Calculated properties

When an O atom (bonded to 1 In, 1 Ga and 1 Zn; 3.79 Å from the defect) at interstitial H (charge -1; as a hydroxyl; nearest metals Ga at 2.4 Å, Zn at 2.6 Å, In at 3.0 Å, Ga at 3.1 Å and Zn at 3.3 Å) in amorphous In-Ga-Zn oxide (In:Ga:Zn = 1:3:2) is calculated with r2SCAN meta-GGA (remark: not checked against measurements; a learned potential made the glass; metals trap two of the electrons, and in HSE06 such forms are almost never as stable as charge +1; includes a lasting rearrangement of the glass; without the cell's charged background, about 0.2 eV higher per unit of positive charge; with the core hole its sign may differ), the initial-state chemical shift of the O 1s binding energy from its mean in the defect-free film is -0.12 eV and the ΔEB(O 1s, initial state) with respect to the same site in the defect-free cell is -0.04 eV. We ran r2SCAN meta-GGA on an O atom (bonded to 2 In and 1 Ga; 3.66 Å from the defect) at an O vacancy holding one H (charge -1; as H on metal; the missing O was bonded to 1 In, 1 Ga and 1 Zn; nearest metals In at 2.0 Å, Zn at 2.0 Å, Ga at 2.0 Å, Ga at 3.0 Å and Zn at 3.7 Å) in low-density non-crystalline InGaZnO4 (mass density 4.75 g/cm³) (remark: not checked against measurements; a learned potential made the glass; it may ionize in a larger cell; metals trap two of the electrons, and in HSE06 such forms are almost never as stable as charge +1; without the cell's charged background, about 0.2 eV higher per unit of positive charge; with the core hole its sign may differ) and found that its initial-state chemical shift of the O 1s binding energy from its mean in the defect-free film is -0.16 eV and its ΔEB(O 1s, initial state) with respect to the same site in the defect-free cell is -0.37 eV.